r2SCAN molecular dynamics predicts that the recoil ejection of HfF(OH) from the surface of amorphous HfO2 with 6.7 OH per nm², then modified (added HF: 1.7 per nm²) (T = 0 K, supercell area 1.19 nm², outward normal recoil of the whole HfF(OH) species, with its Hf atom 2.06 Å deeper than the topmost atom and 4 Hf–O bonds to the surface) (remark: not checked against measurements; a learned potential made the glass) has an outward kinetic energy left to the HfF(OH)3 once it has escaped (estimated after a recoil of 13.55 eV) of 3.13 eV and an outward kinetic energy left to the HfF(OH)3 once it has escaped (estimated after a recoil of 22.59 eV) of 11.06 eV.